First-principles data

r2SCAN+rVV10 gives the band of the bend of OH bonded to three Y (the higher in wavenumber of 2 such; 6 modes per cell) on hydroxylated bixbyite Y2O3(111), with 3.1 bridging OH per nm² (1.9 nm² cell) (remark: such values missed their lab check in r2SCAN+rVV10) a min. harmonic freq. in the band of 558 1/cm, a harmonic wavenumber of the highest mode in the band of 592 1/cm, a harmonic vibrational frequency for an electric field normal to the surface of 576 1/cm and an IR frequency in the harmonic approximation, with the E-field along the surface of 567 1/cm.